Computed values

Cu5Ag2(001) surface (I4/mmm), 11.9 Å thick
functional: vdW-DF2
E_vac − EF: 4.7 eV

Co4Mn(110) surface (I4/m), 11.6 Å thick
functional: r2SCAN meta-GGA
E_vac − EF: 4.5 eV

HfTaS2Se2 (Cm), sheet, 2 layers
functional: HSE06+D3(BJ)
remark: doubtful
E_vac − EF: 4.9 eV

In6Rh4La(001) surface (I-42m), 14.9 Å thick
functional: DFT (PBEsol)
E_vac − EF: 4.2 eV